r2SCAN meta-GGA gives oxygen vacancy in a metal-insulator-metal structure with amorphous Al$_2$O$_3$ and W(110) electrodes (interface #1, 3.7 Å from the electrode's outermost atomic layer, in amorphous Al$_2$O$_3$, CN = 3 (Al), 8.8×10¹³/cm²) (remark: one site in one model; only its sign was checked against measurements) a change in electron barrier height, ΔΦ$_B$,n (positive = higher EWF) of 0.17 eV.
rev-vdW-DF2//r2SCAN+rVV10 predicts that AlMe2(OiPr) adsorbed on bare InP(110) (molecular adsorbate, areal density 0.68 nm⁻²) (remark: the same calculation in r2SCAN+rVV10 missed its lab check; counts from the monomer, though the vapour can be largely dimers) has an E$_{ads}$ (negative for stable adsorption) of -1.63 eV.
LAK on r2SCAN geometries gives an In atom (neighbours O at 2.04, 2.07, 2.16, 2.19 and 2.28 Å; nearest metal In at 3.07 Å; 2.52 Å from the defect) at an O vacancy (charge +1; the missing O was bonded to 2 In and 2 Ga; nearest metals Ga at 1.8 Å, In at 2.5 Å, Ga at 2.6 Å, In at 2.8 Å and Ga at 3.4 Å) in a-InGaO (In:Ga = 2:1) (remark: a learned potential made the glass; it may ionize in a larger cell; this form is never the stable one in HSE06) a s contribution to the local spin moment in the PAW sphere of 0.005 electrons, an on-site p spin magnetisation within the PAW radius of 0.006 electrons and a d component of the site-projected spin magnetisation (PAW sphere) of 0.006 electrons.
r2SCAN meta-GGA gives anion-doped polar o-ZrO$_2$ with 3.12% of the anion sites occupied by N and 1.56% of the O sites vacant as charge compensation ((001) thin film biaxially strained by 0%, Zr$_{32}$O$_{61}$N$_2$ simulation cell, single-domain state, x_1 along the long axis, x_3 along P measured from fluorite) (remark: not checked against measurements) a d$_{33}$,eff of a clamped film along the film normal of -2.82 pm/V.
PBE0-D3(BJ)/SMD//B3LYP-D4 gives the Si–O bond-breaking reaction between H2O and the organosilicate low-k model compound Si(CH$_3$)$_2$(OH)-OSi(OH)$_3$ in the aqueous phase (+3 explicit H2O, pure H2O, associative, not the lowest path found) (remark: this method missed its lab check) a maximum Gibbs energy rise from the reactants or any minimum to a later transition state at 25 °C of 130.2 kJ mol⁻¹.
RPBE on r2SCAN geometries predicts that W diffusion by exchange with a vacancy in TiN (Fm-3m, no. 225) (substituting for Ti, as a complex with a vacant Ti site) (remark: the same calculation in r2SCAN missed its lab check) has a diffusion activation energy at constant vacancy concentration of 3.85 eV.
r2SCAN+rVV10 predicts that an antiparallel bilayer of SnS2 on H-MoTe2 in AbA CbA stacking (stacking listed bottom to top, anions in uppercase, layers strained to a common in-plane lattice constant) (remark: not checked against measurements) has a relative energy with respect to AbA BaC stacking of 10.42 meV per unit cell, a vdW gap d$_{vdW}$ (atomic plane to atomic plane) of 3.311 Å, an electrostatic potential step Δφ across the slab (vacuum above minus below) of -102.9 mV, an interlayer C-mode frequency (rigid-layer approximation) of 15.8 cm⁻¹, an out-of-plane rigid-layer mode frequency of 27.1 cm⁻¹ and a net electron gain of the top layer from the bottom layer of 4.28 ×10¹² cm⁻².
HSE06 hybrid DFT gives H on S's site in 3R-MoS2 (R3m) (on the 3a site with 3 Mo neighbours at a mean 2.40 Å, with the pure elements as reservoirs) (remark: not checked against measurements) a formation energy (E$_F$ = E$_g$/2) of 2.53 eV, a preferred defect charge q with the electron chemical potential at mid-gap of -1 e, an E$_{form}$ at the VBM (q = +1) of 2.48 eV, an E$_{form}$ at the VBM (q = 0) of 2.59 eV and an E$_{form}$ at the VBM (q = -1) of 3.20 eV.
r2SCAN-D4//ωB97X-D3(BJ) predicts that the gas-phase dissociative electron attachment e⁻ + GeMe3I → GeMe2I + CH3⁻ (remark: not checked against measurements) has a reaction threshold energy from thermochemistry at 0 K of 3.18 eV.
transition-state theory on ωB97M-V//r2SCAN+rVV10 gives the reaction O-H* + HfCp(NMe2)3 → O-Hf(C5H5)(NMe2)2* + HNMe2 (HfCp(NMe2)3 = (cyclopentadienyl)tris(dimethylamido)hafnium) at a full inhibitor layer of isopropanol (bound by iPrOH + OH* → C3H7O* + H2O; 5.0 per nm²) on amorphous HfO$_2$ surface bearing 6.7 OH groups per nm² (1.19 nm² supercell, gas pressure 10 Pa) (remark: not checked against measurements; a surface atom is drawn up, over an unknown barrier; from a constrained structure, not a true saddle; one patch of a glass that a learned potential made; with estimated vibrations) a log10[k(250 °C)/s⁻¹] for the adsorbed precursor state reacting of -55.4.
ωB97M-V/SMD//B3LYP-D4 predicts that the aqueous oxidation of the Si-Si bond of Si(OH)-Si under the dimer of a nine-atom cage cut from Si(100) and capped with H (a cluster model of silicon) by peracetic acid (stepwise oxidative pathway, 1 M etchant, 3 added explicit waters) (remark: this method missed its lab check) has a relative electronic energy of the pre-reactive complex (separated reactants set to zero) of -45.5 kJ mol⁻¹, an electronic energy ΔE of transition state 1 (2 hydrogen transfers and Si–O bond formation) referenced to the free reactants of 20.0 kJ mol⁻¹, an electronic energy of the adduct intermediate relative to the separated reactants of 4.5 kJ mol⁻¹, an electronic energy of the second transition state relative to the separated reactants (Si-O forms, Si-Si breaks and O-O breaks) of 11.4 kJ/mol and a ΔE$_{el}$(separated reactants → product complex) of -568.1 kJ mol⁻¹.
r2SCAN meta-GGA gives an O atom (bonded to 1 In, 1 Ga and 1 Zn at 1.83 to 2.04 Å) in amorphous phase of In-Ga-Zn-O with 3:1:2 cation stoichiometry (melt-quench model no. 5, without defects) (remark: such values missed their lab check; a learned potential made the glass) a ¹⁷O quadrupole coupling constant (C_Q) of 3.96 MHz and a quadrupolar asymmetry parameter η$_Q$ of 0.59.